Calculated properties

Ba4NiO6 [R-3c], neutral Li_i, relative to the pure elements, supercell of 44 atoms by DFT (r2SCAN) => formation energy -0.76 eV
Au2MnNb [P4/mmm], neutral B_i, relative to the pure elements, supercell of 32 atoms by MACE-MPA-0 (machine-learned potential) => formation energy 0.71 eV
NbPd14Zn [P4/mmm], neutral Pd vacancy (site 4 of 5), 32-atom cell, from the pure elements by optB88-vdW (remark: doubtful: it includes the strain energy of another functional's geometry) => formation energy 1.03 eV
Au4In4SbSn3 [P1], neutral Vac_Au (next to 5 In and 3 Sn), relative to the pure elements, supercell of 36 atoms by SevenNet-0 (machine-learned potential) => formation energy 0.91 eV
CaCuGaPd [R3m], neutral Vac_Pd, relative to the pure elements, supercell of 32 atoms by hybrid DFT (HSE06) (remark: doubtful: it includes the strain energy of another functional's geometry) => formation energy 1.73 eV
Ag6Ca5Sr [P2/m], neutral Vac_Ag (next to 6 Ag, 6 Ca and 2 Sr), relative to the pure elements, supercell of 24 atoms by DFT (PBEsol) => formation energy 0.65 eV
filled skutterudite Ge12Pt4Th, neutral Th_i, relative to the pure elements, supercell of 34 atoms by PET-OMat-S (machine-learned potential) => formation energy -0.18 eV
In2LaMgZn [I-4m2], neutral Vac_In, relative to the pure elements, supercell of 25 atoms by hybrid DFT (HSE06) (remark: doubtful: it includes the strain energy of another functional's geometry) => formation energy 0.92 eV
In3AsSb2 [P1], neutral Sb-on-In antisite (next to 3 As, 2 In and 1 Sb), 36-atom cell, from the pure elements by hybrid DFT (HSE06) (remark: doubtful: it includes the strain energy of another functional's geometry) => formation energy 0.37 eV
Zr3Ta2AlC2 [P3m1], neutral Zr vacancy (site 3 of 3), 32-atom cell, from the pure elements by TM (remark: doubtful: it includes the strain energy of another functional's geometry) => formation energy 4.89 eV
MgZn2S3 [I-4m2], neutral Mg vacancy, 30-atom cell, from the pure elements by DFT-LDA (remark: doubtful: it includes the strain energy of another functional's geometry) => formation energy 5.85 eV
In6AlPSb6 [P1], neutral Al-on-Sb antisite (site 4 of 6), 28-atom cell, from the pure elements by DFT-LDA (remark: doubtful: it includes the strain energy of another functional's geometry) => formation energy 1.91 eV